Computed values

W diffusion along the Σ17 (530)[001] symmetric tilt grain boundary in bcc Mo by DFT (r2SCAN) (remark: this method missed its lab check) => segregation energy, E_seg, with respect to the most stable bulk site in Mo (negative for attraction) 0.01 eV
Mg diffusion along the coincidence interface of Mo(001) with TiN(001), matched at 8:9 surface cells, rotated by 45°, TiN strained by -0.7% and -0.7% by DFT (r2SCAN) (remark: this method missed its lab check; an idealized interface) => segregation energy, E_seg, with respect to the most stable bulk site in Mo (negative for attraction) -0.78 eV